Compound, Space group, Functional, Result
Ba2Pt4Zn3Ge, "P-4m2, No. 115", r²SCAN, "electron occupation of the 5p subshell per barium atom 6.0; barium 5p band centre (filled states only, Fermi level at zero) -13.25 eV; electron occupation of the 5d subshell per platinum atom 9.3; platinum 5d band centre (filled states only, Fermi level at zero) -3.09 eV; electron occupation of the 3d subshell per zinc atom 10; zinc 3d band centre (filled states only, Fermi level at zero) -7.25 eV"
Fr2SiSb2, Ibam, r2SCAN+rVV10, electron occupation of the 3p subshell per silicon atom 2.7; electron occupation of the 5s subshell per antimony atom 1.7; mean energy of the filled antimony 5s states measured from the valence band edge -8.70 eV; electron occupation of the 5p subshell per antimony atom 3.9; mean energy of the filled antimony 5p states measured from the valence band edge -1.94 eV
Ta2MoB2, "P4/mbm, No. 127", r²SCAN, "electron occupation of the 5d subshell per tantalum atom 3.8; tantalum 5d band centre (filled states only, Fermi level at zero) -3.43 eV; electron occupation of the 4d subshell per molybdenum atom 5.2; molybdenum 4d band centre (filled states only, Fermi level at zero) -2.89 eV; electron occupation of the 2p subshell per boron atom 2.6; boron 2p band centre (filled states only, Fermi level at zero) -4.13 eV"
ZrAsO4, "Cm, No. 8", r²SCAN, electron occupation of the 2p subshell per oxygen atom 4.9; mean energy of the filled oxygen 2p states measured from the valence band edge -2.50 eV
MgInGa14, Amm2, r²SCAN, "electron occupation of the 4p subshell per gallium atom 1.9; gallium 4p band centre (filled states only, Fermi level at zero) -4.08 eV"
LaCo2Ga9, "P6/mmm, No. 191", r²SCAN, "electron occupation of the 4s subshell per gallium atom 1.1; gallium 4s band centre (filled states only, Fermi level at zero) -6.91 eV; electron occupation of the 4p subshell per gallium atom 2.1; gallium 4p band centre (filled states only, Fermi level at zero) -4.38 eV"
Ca2SnGe2, P4/mbm, r²SCAN, "electron occupation of the 4p subshell per germanium atom 3.4; germanium 4p band centre (filled states only, Fermi level at zero) -2.37 eV"
Ca3P14, "P2_1/c, No. 14", r²SCAN, electron occupation of the 3p subshell per phosphorus atom 3.6; mean energy of the filled phosphorus 3p states measured from the valence band edge -3.25 eV
GaTiSnCl6, "C2, No. 5", r2SCAN+U+rVV10, electron occupation of the 4s subshell per gallium atom 1.9; mean energy of the filled gallium 4s states measured from the valence band edge -3.39 eV; electron occupation of the 4p subshell per gallium atom 0.8; electron occupation of the 3d subshell per titanium atom 2.4; mean energy of the filled titanium 3d states measured from the valence band edge -2.66 eV; electron occupation of the 5s subshell per tin atom 1.9
LaPtAgSn2, "P4/nmm, No. 129", r²SCAN, "electron occupation of the 5d subshell per lanthanum atom 2.1; lanthanum 5d band centre (filled states only, Fermi level at zero) -2.26 eV; electron occupation of the 4f subshell per lanthanum atom 0.2; lanthanum 4f band centre (filled states only, Fermi level at zero) -1.56 eV; electron occupation of the 5d subshell per platinum atom 9.0; platinum 5d band centre (filled states only, Fermi level at zero) -3.82 eV"
Tl2PbIn2Cl6, C2/m, r2SCAN+rVV10, electron occupation of the 5s subshell per indium atom 1.8; mean energy of the filled indium 5s states measured from the valence band edge -2.53 eV; electron occupation of the 5p subshell per indium atom 0.9; electron occupation of the 3p subshell per chlorine atom 5.4; mean energy of the filled chlorine 3p states measured from the valence band edge -2.97 eV
La4Mg, "I4/m, No. 87", r²SCAN, "electron occupation of the 5d subshell per lanthanum atom 2.5; lanthanum 5d band centre (filled states only, Fermi level at zero) -0.87 eV; electron occupation of the 4f subshell per lanthanum atom 0.1; lanthanum 4f band centre (filled states only, Fermi level at zero) -0.55 eV"